First-principles data

* NbAlO4 (P2_12_12, No. 18), -1% biaxial strain in the (100) plane: PBEsol εs 46 [experiment: unstrained NbAlO4 (C2/m): static permittivity = 12 (ceramic, at microwave frequency)]